DFT results

According to r²SCAN+rVV10, tetragonal ErMo(CN)8·4H2O (space group P4/nmm) has a net moment without 4f moments of 0.00 μB per formula unit. At the r²SCAN+U level, perovskite thulium chromite shows a net moment without 4f moments of 0.00 μB per formula unit.